Simulation summary

Crystal	System	Functional	Minimum nonbonded H(ads)···F(surf) distance [Å]
SiH2(NHtBu)2 adsorbed on α-cristobalite SiO2(101) with 4.9 F per nm²	undissociated, 0.61 molecules/nm²	r²SCAN+rVV10	2.27